Computed values

We ran SevenNet-0 (machine-learned potential) on Ru2LuGeSi (space group I4mm, tetragonal) and found that its bulk modulus B_0 is 147 GPa.